Simulation summary

tetragonal KMo4O3N3 (P-4m2) / PBE / bulk modulus B0: 211 GPa
orthorhombic GdCoZnGa3 (Cmcm) / r2SCAN+rVV10 / bulk modulus B0: 99 GPa
tetragonal Ti2CuSb3 (P-4m2) / PBE / bulk modulus B0: 94 GPa
cubic IrSi (P213) / r2SCAN / bulk modulus B0: 271 GPa
La2Pt (P21/c) / r2SCAN / bulk modulus B0: 46 GPa
orthorhombic NaOH (Pnma) / PBE / bulk modulus B0: 17 GPa
triclinic AlVO4 (P-1), NSP calculation / r2SCAN / bulk modulus B0: 172 GPa
cubic Os2VAl (Pm-3m) / r2SCAN / bulk modulus B0: 285 GPa
orthorhombic RbMnO2 (Cmcm) / r2SCAN+rVV10 / bulk modulus B0: 38 GPa
monoclinic MnFeO3(OH) (P2) / r2SCAN+rVV10 / bulk modulus B0: 202 GPa
monoclinic LiGd2ZnAl2 (C2/m) / r2SCAN / bulk modulus B0: 61 GPa
monoclinic Sr2YTaO6 (C2/m), NSP calculation / r2SCAN / bulk modulus B0: 150 GPa